Calculated properties

crystal	case	theory	remark	ε(+2/0) − E_VBM, a-ZrO2 [eV]	E_CBM(a-ZrO2) − ε(+2/0) [eV]	ε(+2/0) − E_VBM, a-Al2O3 [eV]	E_CBM(a-Al2O3) − ε(+2/0) [eV]
oxygen vacancy near the a-ZrO2/a-Al2O3 interface	0.6 Å into the amorphous ZrO2 from interface 2, at a site bonded to 1 Al + 3 Zr	DFT-HSE06	one site in one model; a nearby site is lower; a lower state of another sort isn't counted; a lower structure may be missing; this method missed its lab check	3.52	1.54	3.13	2.31